Formula & Space group & Case & Theory & Remark & Result \\
\hline
FrRb2VTe4 & I-42m & - & PET-MAD-S 1.6 (machine-learned potential) & without LO-TO splitting & top optical phonon 309 cm-1 \\
tetragonal NiPdCo2Fe4 & P4mm, #99 & under 6 GPa & PBEsol & - & lattice constant a 2.642 Å; lattice constant c 12.85 Å; density 9.374 g/cm³; mean distance to the nearest neighbour 2.434 Å; shortest distance from Fe to its first shell of neighbours 2.367 Å; longest distance from Fe to its first shell of neighbours 3.002 Å \\